Simulation summary

The complex formed by substitutional Y on the Al site and substitutional Ti on the Al site (Y_{Al}–Ti_{Al}) in aluminium nitride (AlN) (charge -1, spin 1, about Cs symmetry, nucleus: Al with 4 N at 1.84 to 1.90 Å, 3.15 Å from the atom with the most spin, mean of 2 alike) was studied in PBEsol on HSE06 geometries (remark: the isotropic part lacks core polarization), where its isotropic ²⁷Al hyperfine coupling a equals 4.92 MHz and its axial ²⁷Al hyperfine coupling b (A∥ = a + 2b) equals 0.50 MHz.